According to r2SCAN, AcGa(PO4)2 in P-3 has a m$_e$* (DOS) of 0.45 m_0, a CB effective density of states at 300 K of 7.6e+18 per cm³, an energy separation to the next conduction band of 1.71 eV, a hole effective mass m$_h$* of 2.1 m_0, an effective hole mass for density of states calculations of 3.8 m_0 and an effective density of states for holes at T = 300 K of 1.8e+20 per cm³.
According to r2SCAN, β-GaO(OH) has a m$_e$* (DOS) of 0.31 m_0, a CB effective density of states at 300 K of 4.4e+18 per cm³, an energy separation to the next conduction band of 4.37 eV, a hole effective mass m$_h$* of 2.9 m_0, an effective hole mass for density of states calculations of 6.9 m_0 and an effective density of states for holes at T = 300 K of 4.5e+20 per cm³.
According to r2SCAN, calcium lanthanum aluminum oxide (CaLaAl$_3$O$_7$) in P2$_1$ has a m$_e$* (DOS) of 0.55 m_0, a CB effective density of states at 300 K of 1e+19 per cm³, an energy separation to the next conduction band of 0.59 eV, a hole effective mass m$_h$* of 6.6 m_0, an effective hole mass for density of states calculations of 8.1 m_0 and an effective density of states for holes at T = 300 K of 5.8e+20 per cm³.
At the r2SCAN+rVV10 level, Rb3HoSc2Te6 in C2/m shows a m$_e$* (DOS) of 1.7 m_0, a CB effective density of states at 300 K of 5.6e+19 per cm³, an energy separation to the next conduction band of 0.12 eV, a hole effective mass m$_h$* of 0.48 m_0, an effective hole mass for density of states calculations of 0.97 m_0 and an effective density of states for holes at T = 300 K of 2.4e+19 per cm³.
According to r2SCAN+U+rVV10, K2InTiI6 in P1 has a m$_e$* (DOS) of 5.8 m_0, a CB effective density of states at 300 K of 3.5e+20 per cm³, a spacing of the two lowest conduction bands in the spin channel of the CBM of 0.09 eV, a hole effective mass m$_h$* of 2.0 m_0, an effective hole mass for density of states calculations of 3.0 m_0 and an effective density of states for holes at T = 300 K of 1.3e+20 per cm³.
At the r2SCAN+rVV10 level, Cd4AsTe2I in I-42m shows a m$_e$* (DOS) of 0.10 m_0, a CB effective density of states at 300 K of 8.1e+17 per cm³, an energy separation to the next conduction band of 1.59 eV, a hole effective mass m$_h$* of 0.61 m_0, an effective hole mass for density of states calculations of 1.9 m_0 and an effective density of states for holes at T = 300 K of 6.7e+19 per cm³.
According to r2SCAN, VO(PO4) in P21/c has a m$_e$* (DOS) of 2.9 m_0, a CB effective density of states at 300 K of 1.2e+20 per cm³, an energy separation to the next conduction band of 0.09 eV, a hole effective mass m$_h$* of 3.1 m_0, an effective hole mass for density of states calculations of 5.1 m_0 and an effective density of states for holes at T = 300 K of 2.9e+20 per cm³.
At the r2SCAN+rVV10 level, ordered Mg$_{0.25}$Zn$_{0.75}$Te in I$\bar{4}$2m shows a m$_e$* (DOS) of 0.15 m_0, a CB effective density of states at 300 K of 1.4e+18 per cm³, an energy separation to the next conduction band of 0.63 eV, a hole effective mass m$_h$* of 0.59 m_0, an effective hole mass for density of states calculations of 1.8 m_0 and an effective density of states for holes at T = 300 K of 6.1e+19 per cm³.
At the r2SCAN level, LaZr2F11 in Ibam shows a m$_e$* (DOS) of 5.9 m_0, a CB effective density of states at 300 K of 3.6e+20 per cm³, an energy separation to the next conduction band of 0.05 eV, a hole effective mass m$_h$* of 9.7 m_0, an effective hole mass for density of states calculations of 9.6 m_0 and an effective density of states for holes at T = 300 K of 7.5e+20 per cm³.
At the r2SCAN+rVV10 level, yttrium silver cadmium chloride (YAgCdCl$_6$) in P$\bar{3}$1c shows a m$_e$* (DOS) of 0.44 m_0, a CB effective density of states at 300 K of 7.2e+18 per cm³, an energy separation to the next conduction band of 0.46 eV, a hole effective mass m$_h$* of 2.7 m_0, an effective hole mass for density of states calculations of 9.6 m_0 and an effective density of states for holes at T = 300 K of 7.5e+20 per cm³.
According to r2SCAN, gallium vanadium molybdenum sulfide (Ga$_3$V$_8$Mo$_4$S$_{24}$) in P1 has a m$_e$* (DOS) of 7.3 m_0, a CB effective density of states at 300 K of 5e+20 per cm³, a spacing of the two lowest conduction bands in the spin channel of the CBM of 0.01 eV, an energy offset to the CBM of the other spin channel of 0.15 eV, a hole effective mass m$_h$* of 31 m_0 and an effective hole mass for density of states calculations of 8.2 m_0.
At the r2SCAN+rVV10 level, potassium calcium arsenide (KCaAs) in P4/nmm shows a m$_e$* (DOS) of 0.28 m_0, a CB effective density of states at 300 K of 3.8e+18 per cm³, an energy separation to the next conduction band of 1.01 eV, a hole effective mass m$_h$* of 4.0 m_0, an effective hole mass for density of states calculations of 14 m_0 and an effective density of states for holes at T = 300 K of 1.3e+21 per cm³.
At the r2SCAN level, Cs3Y(BO3)2 in P-3m1 shows a m$_e$* (DOS) of 0.63 m_0, a CB effective density of states at 300 K of 1.2e+19 per cm³, an energy separation to the next conduction band of 1.26 eV, a hole effective mass m$_h$* of 2.6 m_0, an effective hole mass for density of states calculations of 4.2 m_0 and an effective density of states for holes at T = 300 K of 2.2e+20 per cm³.
According to r2SCAN+rVV10, cesium indium bromide (CsIn$_3$Br$_8$) in P$\bar{3}$m1 has a m$_e$* (DOS) of 0.51 m_0, a CB effective density of states at 300 K of 9.2e+18 per cm³, an energy separation to the next conduction band of 1.26 eV, a hole effective mass m$_h$* of 3.5 m_0, an effective hole mass for density of states calculations of 4.6 m_0 and an effective density of states for holes at T = 300 K of 2.4e+20 per cm³.
According to r2SCAN, cesium plutonium fluoride (Cs$_2$PuF$_6$) in P$\bar{3}$m1 has a m$_e$* (DOS) of 26 m_0, a CB effective density of states at 300 K of 3.3e+21 per cm³, a spacing of the two lowest conduction bands in the spin channel of the CBM of 0.20 eV, an energy offset to the CBM of the other spin channel of 0.95 eV, an effective hole mass for density of states calculations of 27 m_0 and an effective density of states for holes at T = 300 K of 3.5e+21 per cm³.
At the r2SCAN+rVV10 level, C$_3$H$_9$ClN$_2$O$_2$ in P2$_1$ shows a m$_e$* (DOS) of 9.3 m_0, a CB effective density of states at 300 K of 7.1e+20 per cm³, an energy separation to the next conduction band of 0.00 eV, a hole effective mass m$_h$* of 16 m_0, an effective hole mass for density of states calculations of 22 m_0 and an effective density of states for holes at T = 300 K of 2.7e+21 per cm³.